Simulation summary

Q: What does r²SCAN give for substitutional Sn on the Al site (SnAl) in zincblende AlSb (q = +1)?
A: The nearest-neighbor Sn–Sb distance (4 Sb atoms) is 2.82 angstrom and the radial force constant k_r between Sn and each of its 4 nearest Sb neighbours is 5.4 eV/Å².